Computed values

[r²SCAN+rVV10 shifted to the HSE06 gap] Pm2CeTl3S6 in C2/m, no. 12: refractive index extrapolated to infinite wavelength = 2.37, high-frequency dielectric constant = 5.61, n at 589 nm = 2.46, zero-frequency electronic birefringence Δn(0) = 0.018, birefringence at 589 nm = 0.017, direct absorption onset at α = 1 μm⁻¹ = 2.75 eV
[r²SCAN+U shifted to the HSE06 gap] FeP2O7 in C2/m, no. 12: calculated energy difference ΔE (absorption onset minus band gap) = 0.07 eV, direct absorption onset at α = 10 μm⁻¹ = 3.50 eV, direct optical absorption coefficient α at λ = 589 nm = 1.3 per μm, limiting efficiency of a 0.5-micrometre-thick solar cell based on the direct absorption spectrum = 19.7 %
[r²SCAN] ScZrRuZn in P4mm: bulk modulus = 120 GPa
[r²SCAN] GaNi9Co2 in P4/mmm, no. 123: Co 3d contribution to N(EF) in states per eV per Co atom = 0.81, Ni 3d contribution to N(EF) in states per eV per Ni atom = 0.69, Ga 4s contribution to N(EF) in states per eV per Ga atom = 0.055, Ga 4p contribution to N(EF) in states per eV per Ga atom = 0.17